{"formula": "hexagonal Pd₂Si (dipalladium silicide)", "sg": "P-62m, No. 189", "case": "tungsten impurity atoms dissolved, chemical-potential range limited by precipitation of the pure elements or by vacancies forming spontaneously, without other compounds as competing phases", "xc": "RPBE on r2SCAN geometries", "remark": "the same calculation in r2SCAN missed its lab check", "activation energy for Pd-vacancy-mediated diffusion at equilibrium under Pd-rich conditions, referenced to the most stable site [eV]": 3.61, "equilibrium E_a for Pd-vacancy-assisted diffusion from the ground-state site, Si-rich [eV]": 1.74}